Ca4LaPd5 (P4/mmm, #123); r²SCAN; ρλ along the worst axis 24.3 ×10⁻¹⁶ Ω m²
Sc6CP2Se3 (C2/m, #12); r²SCAN; Im ε_inter at ħω = 3 eV 8.9; Im ε_inter at ħω = 5 eV 9.9